LAK on r2SCAN geometries run on amorphous In-Ga-Zn oxide (In:Ga:Zn = 5:1:6), Zn atom (bonded to 4 O; 2.63 Å from the defect) at interstitial H (charge +1; as a hydroxyl; nearest metals Zn at 2.3 Å, In at 2.4 Å, In at 2.5 Å, Zn at 2.6 Å and In at 3.0 Å) (remark: such values missed their lab check; a learned potential made the glass) finished: ⁶⁷Zn NMR quadrupolar coupling parameter C_Q = 27.6 MHz
r2SCAN + T-matrix and Boltzmann transport run on 4H-silicon carbide, Pb_Si defect, 4H phase, 1×10^20 cm^-3 neutral defects on hexagonal Si sites, average over crystal directions (remark: this method missed its lab check) finished: lattice thermal conductivity at room temperature with a boundary scattering length of 20 nm = 26.1 W m⁻¹ K⁻¹, lattice thermal conductivity at room temperature with a boundary scattering length of 100 nm = 56.5 W m⁻¹ K⁻¹, lattice thermal conductivity at room temperature with a boundary scattering length of 1000 nm = 86.7 W m⁻¹ K⁻¹
one-shot HSE06 on r2SCAN+rVV10 orbitals and geometries run on free-standing HfO₂ slab (parent phase: antipolar orthorhombic Pbca, orientation: (010), cation layers: 2), Miller indices referred to a 10.0 × 5.2 × 5.0 Å cell, clean surface (remark: not checked against measurements; the film left that phase as it relaxed, and what it became depends on the search) finished: surface excess energy per unit area relative to the parent crystal, averaged over both sides = 1.290 J/m^2, ΔE vs. bulk monoclinic (P21/c) = 1069.5 meV per cation
transition-state theory on rev-vdW-DF2//r2SCAN+rVV10 (no better than guessing on published processes) run on bare tetragonal W2N(001), of the β-Mo2N type versus amorphous SiO2 with 4.1 OH per nm², initial uptake of RuO4 with no inhibitor, gas-phase precursor at a pressure of 10 Pa (remark: this method missed its lab check on sticking probabilities; first steps on ideal surfaces, not a film's selectivity; one patch of a glass that a learned potential made; the limits are for a further step that takes 1 s or no time; the slab has a lower form; this approach missed its lab check on selectivity; uptake on W2N(001) may be too high) finished: lower limit of log10 of the uptake rate on W₂N(001) over that on SiO₂ at 150 °C = 12.2, lower limit of log10 of the uptake rate on W₂N(001) over that on SiO₂ at 250 °C = 10.7, lower limit of log10 of the uptake rate on W₂N(001) over that on SiO₂ at 350 °C = 9.6, log10(r_W₂N(001)/r_SiO₂) upper bound (150 °C) = 24.7, log10(r_W₂N(001)/r_SiO₂) upper bound (250 °C) = 23.1, log10(r_W₂N(001)/r_SiO₂) upper bound (350 °C) = 21.9
rev-vdW-DF2 run on reaction Rh(hfac)(CO)* → Rh(hfac)* + CO* on Rh(111), hfac: hexafluoroacetylacetonate finished: stretched Rh-O bond length in the TS geometry (bond breaking) = 2.78 angstrom, magnitude of the imaginary frequency at the transition state in the rigid-slab approximation = 80 cm^-1, total net Bader charge of the adsorbed species in the TS geometry = -0.77 e, zero-point energy correction to the forward activation energy = -0.04 eV
r2SCAN (VASP) run on Si (silicon) (space group Fd-3m), Ge substituting for Si at the (111) coherent twin boundary, q = 0 (remark: not checked against measurements; no larger than its uncertainty) finished: Δγ per 1% of sites (dilute random solution estimate) = 0.0 mJ/m²
HSE06 on r2SCAN geometries run on amorphous indium zinc oxide with an atomic In:Zn ratio of 1:1, Zn atom (bonded to 4 O; 3.43 Å from the defect) at interstitial H (charge -1; as a hydroxyl; nearest metals Zn at 2.4 Å, Zn at 2.4 Å, Zn at 2.5 Å, In at 2.7 Å and In at 3.0 Å) (remark: such values missed their lab check; a learned potential made the glass; it may ionize in a larger cell; metals trap two of the electrons, and in HSE06 such forms are almost never as stable as charge +1) finished: ⁶⁷Zn NMR quadrupolar coupling parameter C_Q = 32.0 MHz
ωB97X-D3(BJ) run on gaseous AsO2Cl⁻, doublet, anion of: chlorodioxoarsenic finished: ZPVE = 0.176 eV
B3LYP-D4/C-PCM run on transition state in the aqueous cleavage of the Ge-Ge bond of GeH2(GeH3)-GeH3 (a cluster model of germanium) by water (helped by HF), 3 further explicit waters, etchant at 1 mol/L, direct path with no adduct; at this point: Ge-O forms, Ge-Ge breaks and H transfer finished: interatomic distance r(Ge-Ge) for the bond to the departing group = 3.524 angstrom, absolute value of the imaginary frequency = 44 cm^-1, internuclear distance of the nascent Ge–O bond = 1.951 angstrom, angle of the bond being formed to the leaving-group bond = 177 degrees
ωB97M-V/SMD//B3LYP-D4 run on the aqueous cleavage of the In-O bond of In(OH)2(H2O)-OZn(OH)(H2O)2 (a cluster model of an oxide of In, Ga, Zn or Sn, such as IGZO or ITO) by HF2⁻, 3 further explicit waters, etchant at 1 mol/L, a path on which the metal first binds the new group (remark: this method missed its lab check; includes the metal's uptake of water; the metal may hold too few waters; forms with a further bridge, which can be much lower, were left out) finished: Gibbs energy change ΔG for forming the prereaction complex from the separated reactants at 25 °C = -19.2 kJ mol⁻¹, ΔG‡(TS1) vs. separated reactants (In–F formation, 25 °C) = 0.7 kJ mol⁻¹, relative free energy ΔG of IM1 at 25 °C (bond still intact, new ligand other than water at the metal centre, separated reactants taken as zero) = -36.4 kJ mol⁻¹, ΔG‡(TS2) with respect to the separated reactants for In–F bond formation at 25 °C = -16.7 kJ mol⁻¹, Gibbs free energy change at 25 °C from the separated reactants to the second intermediate, with the bond intact and a new non-water ligand on the metal center = -48.7 kJ mol⁻¹, Gibbs free energy of TS3 (2 H transfers) relative to the separated reactants at 25 °C = -13.8 kJ mol⁻¹
rev-vdW-DF2 run on surface reaction Al(CH₃)₃Br(ads) + MoO₂Br(ads) → Al(CH₃)₂Br(ads) + MoO₂(CH₃)Br(ads) on Mo(321) (remark: this method missed its lab check; the program warned about an electronic state; close to its periodic image, so may depend on the cell's size; the path may rise further; only an estimate, as no saddle converged; further bonds break past the saddle) finished: Ea relative to separately adsorbed reactants = 0.37 eV
DFT-r2SCAN run on a-InGaZnO₄, O atom (bonded to 3 In; 3.42 Å from the defect) at an O vacancy holding one H (charge +1; as H on metal; the missing O was bonded to 3 In and 1 Zn; nearest metals Zn at 1.8 Å, In at 2.1 Å, In at 2.4 Å, In at 2.5 Å and Ga at 3.6 Å) (remark: such values missed their lab check; a learned potential made the glass) finished: ¹⁷O quadrupole coupling C_Q (eQV_zz/h) = 4.73 MHz, asymmetry parameter η of the electric field gradient tensor = 0.54
DFT-HSE06 run on zinc-blende SiGe (space group F-43m), vacancy of Ge next to interstitial F, an ordered alloy, charge -2, spin 1/2, about Cs symmetry, nucleus: Si with 4 Ge at 2.40 Å, 6.13 Å from the atom with the most spin, mean of 2 alike (remark: the isotropic part lacks core polarization) finished: smallest-magnitude principal value of the ²⁹Si hyperfine tensor = -9.78 MHz, intermediate-magnitude principal value of the ²⁹Si hyperfine tensor = -10.2 MHz, ²⁹Si HF tensor principal value Aii (largest in magnitude) = -13.6 MHz
harmonic transition-state theory on rev-vdW-DF2 run on reaction Ru(Cp)* → Ru* + (Cp)* on Al-terminated RuAl(100) (remark: this method missed its lab check on barriers; no saddle, and the path may rise further) finished: log10 k_fwd (s⁻¹) at 200 °C = -2.0, log10 k_fwd (s⁻¹) at 300 °C = 0.8, log10 k_fwd (s⁻¹) at 400 °C = 2.7, 300 °C reverse rate constant per site at unit coverages, log10(k/s⁻¹) = 13.1
RPBE on rescaled PBEsol geometries run on Co (cobalt) (space group Fm-3m), unsupported 0.8-nm-thick nanosheet with (111) faces, made, 4 ML thick (remark: a lower magnetic state may have been missed) finished: density of states at the Fermi level = 0.593 states/(eV atom)
r2SCAN+rVV10//rev-vdW-DF2 run on elementary step CH₃CH* → CH₂CH* + H* on the Si-terminated (011) surface of PtSi (axes b < a < c) (remark: the same calculation in rev-vdW-DF2 missed its lab check) finished: intrinsic activation energy of the surface step, from the adsorbed reactant = 0.37 eV
r2SCAN ΔSCF on r2SCAN+rVV10 geometries run on amorphous SiO₂ with 4.1 OH groups/nm², O atom (in a molecule with no bond to the surface; bonded to C; accepting 2 H bonds from O) of intact adsorbed acetic acid, surface coverage 0.69 nm⁻² (remark: not checked against measurements; one small patch, and a learned potential made the glass; the surface is metastable, as it has a lower form) finished: O 1s CLS vs. C-bonded O in gas-phase AcOH = 0.16 eV, ΔBE_initial(O 1s) vs. O bonded to C in AcOH(g) = 1.20 eV, final-state component ΔE_final of the O 1s shift from O bonded to C in AcOH gas = -1.04 eV
DFT-HSE06 run on N_O in amorphous Ga-Zn oxide (Ga:Zn = 5:1), O site, originally CN = 4 with r(Ga–O) = 1.90, 1.92 Å and r(Zn–O) = 2.01, 2.12 Å (remark: a learned potential made the glass; not checked against measurements, and a related check on crystals missed; one site in one model) finished: trap level Et − Ev (+/-) = 1.83 eV
HSE06 + one-dimensional multiphonon theory run on diamond-cubic germanium (space group Fd-3m), S_Ge defect, total magnetic moment 1 μB for q = +1 and 0 μB for q = 0 (remark: it has rearranged away from the named sites; one vibration describes it poorly; such values missed their lab check badly, and real capture can be far faster) finished: hole capture cross section by direct multiphonon emission at room temperature for the defect in charge state 0 = 5.9e-15 cm², hole capture cross section by direct multiphonon emission at 150 K for the defect in charge state 0 = 4e-15 cm², hole capture cross section by direct multiphonon emission at 450 K for the defect in charge state 0 = 5.8e-15 cm², hole capture coefficient Cp at room temperature by direct multiphonon capture, initial charge state 0 = 1.1e-07 cm³/s, Ea of the hole-capture cross-section σp(T) around 300 K (initial charge state q = 0) = 0.00 eV
HSE06 on r2SCAN+rVV10 geometries run on polar orthorhombic (Pca21) ZrO2 with Ba on 3.12% of the cation sites and compensating vacancies on 1.56% of the O sites, clamped to the polar phase's (111) plane at +2% biaxial strain, in its own lowest orientation, one quasi-random Zr31BaO63 cell (remark: not checked against measurements) finished: relative energy (polar Pca2_1 film = 0) = 0.0 meV per formula unit
transition-state theory on rev-vdW-DF2//r2SCAN+rVV10 run on In₀.₂₅Ga₀.₇₅N(0001) with H background coverage around the reaction site, reaction NH3(g) + CH3* → NH2* + CH4(g) (exchange with a surface group; the molecule's H atom bonds to the surface group's C atom, and the rest of the molecule stays on the surface) at a surface Ga atom, 0.75 ML H coverage, H on an adjacent Ga, 1.11 nm² surface cell (remark: not checked against measurements; one random arrangement of the alloy) finished: lg(r/s⁻¹) per free surface site, gas → TS, 1 Torr, 700 °C = 2.7, lg(r/s⁻¹) per free surface site, gas → TS, 1 Torr, 900 °C = 2.7, lg(r/s⁻¹) per free surface site, gas → TS, 1 Torr, 1100 °C = 2.7, base-10 logarithm of the rate constant (s⁻¹) at 700 °C, with the adsorbed state as the initial state = 6.1, base-10 logarithm of the rate constant (s⁻¹) at 900 °C, with the adsorbed state as the initial state = 7.2, base-10 logarithm of the rate constant (s⁻¹) at 1100 °C, with the adsorbed state as the initial state = 8.0
PW6B95-D3(BJ)//ωB97X-D3(BJ) run on encounter complex in the gas-phase addition reaction of WO₂Cl₂ with H₂O yielding WO(OH)₂Cl₂, spin multiplicity 1 (remark: not checked against measurements) finished: enthalpy relative to the separated reactants at 298 K = -37.3 kJ mol⁻¹
ωB97M-V//ωB97X-D3(BJ) run on gaseous Ru(O2CH)⁺, triplet, cation of: (formato)ruthenium (remark: the singlet is spin-contaminated, so the true gap is probably about twice this) finished: singlet–triplet splitting ΔEST (singlet minus triplet, no ZPE) = 0.35 eV
HSE06 on r2SCAN+rVV10 geometries run on tetragonal (P42/nmc) Hf₀.₅Zr₀.₅O₂ doped with 6.25 at.% Ce (cation basis), polar-phase (111) in-plane lattice, ε∥ = +3%, this phase in its lowest-energy epitaxial orientation, single quasirandom Hf₁₅Zr₁₅Ce₂O₆₄ supercell (remark: not checked against measurements; the tetragonal cell is distorted, and is tetragonal only on average) finished: offset of the highest occupied level from that of the polar Pca2_1 film, aligned at the anions = -0.07 eV, conduction band minimum relative to that of the polar Pca21 film (aligned at the anions) = 0.01 eV